Crystal  Symmetry  System  Method  Result  expt.
Ga4InAlP3As3  P1, triclinic  -  PET-OMat-S (machine-learned potential)  polycrystalline longitudinal elastic wave velocity vl 5.123 km s⁻¹; aggregate shear-wave velocity VS 2.955 km s⁻¹; Debye temperature from elastic constants 342.8 K  -
Ti3CN2  P-3m1, trigonal  (10-10) slab, film 5.2 angstroms in thickness  DFT (PBEsol)  electron work function 3.88 eV  -
HgYCsSe3  Cmcm, orthorhombic  -  DFT (PBEsol)  calculated band-gap energy 1.36 eV  band gap 2.54 eV (orthorhombic, single crystal, (001) face, measured on (001) crystal face)
Fe2P-type Pt2Ge  P-62m  -  DFT (PBEsol)  density of states N(E) averaged over approximately EF ± 0.4 eV 0.226 states/eV per atom  -